DFT results

r2SCAN with independent particles and HSE06's gap run on TiGeO3 (space group R-3) finished: independent-particle electronic dielectric constant = 5.05, variation of the optical absorption onset with polarisation = 0.49 eV, theoretical maximum solar cell efficiency for a film 500 nm thick = 9.7 %, absorption coefficient at 589 nm = 0.00 per μm
r2SCAN meta-GGA run on Sr7ClF13 (space group P-6) finished: volume per atom = 16 Å³ per atom
r2SCAN meta-GGA run on KNa4InO4 (space group P-42m) finished: volume per atom = 16 Å³ per atom
r2SCAN meta-GGA run on MoAlB4 (space group P6/mmm) finished: volume per atom = 9 Å³ per atom
r2SCAN meta-GGA run on sodium magnesium trifluoride (space group I4/mcm) (remark: without LO-TO splitting) finished: maximum zone-center phonon frequency (no LO-TO splitting) = 548 cm⁻¹
HSE06 hybrid DFT run on SrSnF4 (space group P4/nmm) finished: calculated direct band gap = 4.54 eV
r2SCAN meta-GGA run on Li2BiInS4 (space group Imma) finished: crystal density = 4.77 g/cc, energy above the convex hull of competing phases = 36 meV per atom, cohesive energy per atom = 3.41 eV/atom
r2SCAN+rVV10, from the Fermi surface run on Ba3SrIrPt3 (space group P6_3/mmc) finished: ⟨ω_p⟩ = 2.69 eV